Calculated properties

| Formula | System | Functional | Remark | Result |
|---|---|---|---|---|
| non-crystalline HfO2 with 6.7 surface OH groups per square nanometer | reaction Ru(acac)3 → Ru(acac)2* + acac* (Ru(acac)3 = tris(acetylacetonato)ruthenium), cell footprint 2.39 nm² | rev-vdW-DF2//r²SCAN+rVV10 | r2SCAN+rVV10 missed its lab check on barriers; a higher saddle may lie on the way; a lower path may exist; one patch of a glass that a learned potential made; the saddle covers only part of the step | activation energy E_a referenced to the adsorbed state 1.89 eV; transition-state energy referenced to the reactants at infinite separation 0.70 eV |
| TiN(111):NH (one NH in each N site of the next layer to grow) | MoF6 adsorbed, cell footprint 0.93 nm² | optB88-vdW//r²SCAN+rVV10 | not checked against measurements; crowded by its periodic images; the adsorbed molecule is an ion | ΔE_ads for the molecularly adsorbed state (negative = stable) -1.83 eV |